rev-vdW-DF2 gives the band of the symmetric Hf-O stretch of O bonded to two Hf (one mode per cell) at the reacting site after the step O-H* + O-HfCl3* → (O)2HfCl2* + HCl (earlier: HfCl4 binds at O-H and loses Cl as HCl) on amorphous HfO2 with 6.7 OH per nm² (1.2 nm² cell) (remark: one small patch, and a learned potential made the glass; the product may have lower forms) a mean length of the stretching bonds of 1.969 Å. RPBE on rescaled r2SCAN geometries predicts that a free-standing (101) nanofilm (thickness 0.78 nm) of tetragonal Ta2Si (ditantalum silicide) (I4/mcm) (12-atomic-layer slab, both surfaces Ta-terminated, unrelaxed spacing of 0.34 Å to the subsurface Si layer, T = 300 K, transport along [010]) (remark: not checked against measurements) has a ballistic conductance per width (Fermi level shifted by -0.2 eV) of 3.68 G₀/nm, a ballistic conductance per width (Fermi level shifted by -0.1 eV) of 4.03 G₀/nm, a ballistic conductance per width (Fermi level shifted by +0.1 eV) of 3.73 G₀/nm and a ballistic conductance per width (Fermi level shifted by +0.2 eV) of 3.90 G₀/nm.